Task: estimate the r2SCAN+rVV10 result for Sn2HfS5Se (space group Cm) (under 1.5 GPa pressure).
Answer: hole mass (harmonic mean over directions) 0.622 m_e

Q: What does GLLB-SC give for Zn5CdSe4Te2 (space group P31m)?
A: The hole mass (harmonic mean over directions) is 0.279 m_e.

Task: estimate the TASK result for As4SnS8 (space group F-43m) (under 4.5 GPa pressure).
Answer: hole mass (harmonic mean over directions) 0.679 m_e and median energy of the optical transitions 4.446 eV

Q: What does GGA-PBEsol give for silicon(IV) oxide (SiO2) (space group P2_12_12_1) (biaxial ε_∥ = -1%, (001) plane)?
A: The hole mass (harmonic mean over directions) is 1.849 m_e, the energy relative to the unstrained cell is 0.744 meV/atom and the mean in-plane stress, positive in tension is -0.369 GPa.

Q: What does rev-vdW-DF2 give for CoAsO4 (space group Pnc2) (remark: doubtful: two programs disagree under rev-vdW-DF2)?
A: The hole mass (harmonic mean over directions) is 2.762 m_e and the energy relative to the P2/m structure is 0.50 meV/atom.

Task: estimate the r2SCAN+D3(BJ) result for C6H14N4O4Se2 (space group P-1) (remark: doubtful).
Answer: hole mass (harmonic mean over directions) 1.936 m_e

Q: What does SOGGA give for Tl2Li2SiS6 (space group Cc)?
A: The hole mass (harmonic mean over directions) is 1.068 m_e.

Task: estimate the GGA-PBEsol result for ZnCd2MgSe4 (space group P-42m).
Answer: hole mass (harmonic mean over directions) 0.249 m_e, shear modulus (Hill average) 17.63 GPa, Young's modulus (Hill average) 47.69 GPa, elastic constant C11 68.85 GPa and elastic constant C12 46.89 GPa

Q: What does r²SCAN give for Bi2Ge2O7 (space group Fd-3m)?
A: The hole mass (harmonic mean over directions) is 2.688 m_e.

Q: What does LDA give for Mg4ZnS5 (space group R3m) (+1.5% uniaxial strain along [11-20])?
A: The hole mass (harmonic mean over directions) is 0.642 m_e.

Q: What does r²SCAN give for NbScSrBaO6 (space group R3) (remark: doubtful: two programs disagree under PBEsol)?
A: The hole mass (harmonic mean over directions) is 2.539 m_e.

Q: What does r2SCAN+rVV10 give for C8H7ClO2Ru (space group P-1) (remark: doubtful)?
A: The hole mass (harmonic mean over directions) is 7.441 m_e.

Task: estimate the GGA-PBEsol result for Cu4La4O4SSe3 (space group P4mm) (+0.8% uniaxial strain parallel to [110]).
Answer: hole mass (harmonic mean over directions) 0.587 m_e, energy relative to the unstrained cell 0.450 meV/atom and uniaxial stress, positive in tension 1.112 GPa

Q: What does TASK give for silver orthothiophosphate (Ag3PS4) (space group I-42m)?
A: The hole mass (harmonic mean over directions) is 0.751 m_e.

Task: estimate the r2SCAN+D3(BJ) result for C18H8N4O2 (space group C2/m) (-1% uniaxial strain along [100]) (remark: doubtful).
Answer: hole mass (harmonic mean over directions) 1.921 m_e

Q: What does GGA-PBEsol give for RuAsSe (space group P2_1/c)?
A: The hole mass (harmonic mean over directions) is 0.860 m_e.

Task: estimate the GGA-PBEsol result for Hf2ZrBa3O9 (space group P4/mmm) (under 3 GPa pressure) (remark: doubtful).
Answer: hole mass (harmonic mean over directions) 1.192 m_e

Task: estimate the r2SCAN+D3(BJ) result for C20H16 (space group P-1) (under 3 GPa pressure) (remark: doubtful: the cell isn't fully relaxed).
Answer: hole mass (harmonic mean over directions) 2.593 m_e

Q: What does r²SCAN give for Ti2Al2O7 (space group C2/c) (+0.75% uniaxial strain parallel to [001]) (remark: doubtful)?
A: The hole mass (harmonic mean over directions) is 2.604 m_e.

Task: estimate the LDA result for NiKO6I (space group P312) (+2.4% uniaxial strain parallel to [0001]) (remark: doubtful).
Answer: hole mass (harmonic mean over directions) 4.185 m_e

Task: estimate the WC result for Al3In2PAs4 (space group Imm2).
Answer: hole mass (harmonic mean over directions) 0.168 m_e

Q: What does r²SCAN give for Ag2BaSiSe2Te2 (space group Fmm2)?
A: The hole mass (harmonic mean over directions) is 0.413 m_e.

Task: estimate the SCAN result for krypton (Kr) (space group Fm-3m) (biaxial ε_∥ = +3%, (111) plane).
Answer: hole mass (harmonic mean over directions) 2.897 m_e

Task: estimate the HSE06 result for BaHfAsPO8 (space group Cm) (+1.6% biaxial strain in the (100) plane) (remark: doubtful).
Answer: hole mass (harmonic mean over directions) 3.718 m_e